Mo6RuCo intermetallic [Pm-3], using the V6RuCo cell parameters by HSE06 (remark: doubtful) => density of states within about 0.2 eV of the Fermi level 0.805 states/eV per atom
C5Si3TiW [P3m1] by HSE06 (remark: doubtful: the cell's symmetry or starting geometry may have kept it from a lower structure) => density of states within about 0.2 eV of the Fermi level 0.241 states/eV per atom
Ti4Ru3Cu intermetallic [Pmmm] by r2SCAN+D3(BJ)-ATM+SOC => density of states within about 0.2 eV of the Fermi level 0.601 states/eV per atom
W2GaC [R3m], +1.2% biaxial strain in the (0001) plane by optB86b-vdW => density of states within about 0.2 eV of the Fermi level 0.616 states/eV per atom, mean Fermi velocity 4.749 10⁵ m/s
ZrGaAl2 intermetallic [I4/mmm], at 10 gigapascals by WC => density of states within about 0.2 eV of the Fermi level 0.301 states/eV per atom, mean Fermi velocity 6.710 10⁵ m/s
CaIrSn intermetallic [P4/nmm], +3% (001) biaxial strain by PBEsol => density of states within about 0.2 eV of the Fermi level 0.559 states/eV per atom, energy relative to the unstrained cell 19.63 meV/atom, mean in-plane stress, positive in tension 4.348 GPa
L12 TaCo3 [Pm-3m], +2.4% biaxial strain in the (111) plane by HISS+SOC => density of states within about 0.2 eV of the Fermi level 0.316 states/eV per atom, mean Fermi velocity 4.360 10⁵ m/s, energy relative to the unstrained cell 24.26 meV/atom, mean in-plane stress, positive in tension 13.36 GPa
ordered Ba0.5Sr0.5Au [P4/mmm] by MS-B86bl => density of states within about 0.2 eV of the Fermi level 0.772 states/eV per atom
CGaTa2 MAX phase, +1.2% (0001) biaxial strain by PBEsol => density of states within about 0.2 eV of the Fermi level 0.397 states/eV per atom, energy relative to the unstrained cell 3.824 meV/atom, mean in-plane stress, positive in tension 3.617 GPa
zirconium monosilicide [Fm-3m] by LAK => density of states within about 0.2 eV of the Fermi level 0.213 states/eV per atom, mean Fermi velocity 4.776 10⁵ m/s
Ba2Cl2MnO2 [I4/mmm], using the Sr2MnO2Cl2 cell parameters by rVV10 => density of states within about 0.2 eV of the Fermi level 0.323 states/eV per atom, spin polarisation near the Fermi level -68.97 %, largest spin moment on one atom 3.507 μB
Nb3Ta2Mo4 intermetallic [P-3m1] by PBEsol (remark: doubtful) => density of states within about 0.2 eV of the Fermi level 0.655 states/eV per atom
Sc4SnN2S [P-6m2] by r2SCAN+SOC => density of states within about 0.2 eV of the Fermi level 0.339 states/eV per atom
tantalum zirconium tungsten carbide (Ta2ZrWC3) [R3m], using the Ta2NbWC3 cell parameters by PBEsol => density of states within about 0.2 eV of the Fermi level 0.443 states/eV per atom
CGe2 [I41/amd] by PBEsol => density of states within about 0.2 eV of the Fermi level 0.183 states/eV per atom
NbVW intermetallic [P4/nmm] by vdW-DF2 => density of states within about 0.2 eV of the Fermi level 1.242 states/eV per atom
HfZrCu2 [P4mm] by LAK => density of states within about 0.2 eV of the Fermi level 0.550 states/eV per atom, mean Fermi velocity 4.473 10⁵ m/s
calcium indium selenide (CaInSe2) [P4/mmm] by PBEsol => density of states within about 0.2 eV of the Fermi level 0.279 states/eV per atom, mean Fermi velocity 7.454 10⁵ m/s, shear modulus (Hill average) 21.21 GPa, Young's modulus (Hill average) 56.36 GPa, elastic constant C11 86.62 GPa, elastic constant C12 42.44 GPa
Sc3AgGa2 intermetallic [P4/mmm] by optB88-vdW => density of states within about 0.2 eV of the Fermi level 0.717 states/eV per atom
SrPd2P4 [I4/mmm] by PBEsol => density of states within about 0.2 eV of the Fermi level 0.180 states/eV per atom, shear modulus (Hill average) 35.49 GPa, Young's modulus (Hill average) 95.73 GPa, elastic constant C11 189.2 GPa, elastic constant C12 51.77 GPa, elastic constant C13 78.15 GPa
LaZrCo2Pb2 intermetallic [P-3m1] by PBEsol => density of states within about 0.2 eV of the Fermi level 0.603 states/eV per atom, shear modulus (Hill average) 50.90 GPa, Young's modulus (Hill average) 129.5 GPa, elastic constant C11 186.8 GPa, elastic constant C12 70.79 GPa, elastic constant C13 62.36 GPa
V4CrMo3 [Fmmm] by HSE06 => density of states within about 0.2 eV of the Fermi level 0.749 states/eV per atom
AsBi4GaIn4 [R3m] by r2SCAN => density of states within about 0.2 eV of the Fermi level 0.070 states/eV per atom
ZrCo3Al2 intermetallic [P4/mmm] by mBEEF => density of states within about 0.2 eV of the Fermi level 0.497 states/eV per atom
CoMo3 intermetallic [Immm], +1% uniaxial deformation along [001] by HISS => density of states within about 0.2 eV of the Fermi level 0.482 states/eV per atom, spin polarisation near the Fermi level 0.32 %, largest spin moment on one atom 2.095 μB
hafnium tantalum nitride (Hf3TaN3) [R3m] by HSE06 => density of states within about 0.2 eV of the Fermi level 0.257 states/eV per atom
GePt3Si2 [Cm], using the Pt3PdSi2 cell parameters by vdW-DF-cx => density of states within about 0.2 eV of the Fermi level 0.369 states/eV per atom
strontium magnesium gold silicide (SrMgAu2Si2) [P-3m1], using the SrMgCu2Si2 cell parameters by PBEsol => density of states within about 0.2 eV of the Fermi level 0.343 states/eV per atom
HfTa2W3 intermetallic [Cmm2] by optPBE-vdW => density of states within about 0.2 eV of the Fermi level 0.933 states/eV per atom
Nb2Cr3Mo [R-3m], -0.5% biaxial strain in the (0001) plane by rev-vdW-DF2 => density of states within about 0.2 eV of the Fermi level 1.234 states/eV per atom
CaLiSn [I4/mmm], on the lattice of CaLiBi by LDA (remark: doubtful) => density of states within about 0.2 eV of the Fermi level 0.762 states/eV per atom
rutile iridium oxide by WC => density of states within about 0.2 eV of the Fermi level 0.477 states/eV per atom